Computed values

With DFT-r2SCAN, we obtain for In₂Se₂Te quintuple layer of α-In₂Se₃ type (Te-In-Se-In-Se from the top) (homogeneous switching at fixed cell, polar state with the fourfold cation beneath) (remark: not checked against measurements) a switching barrier (from the polar form) of 106.38 meV per 5-atom cell and a switching barrier (back from the reversed form) of 110.52 meV per 5-atom cell.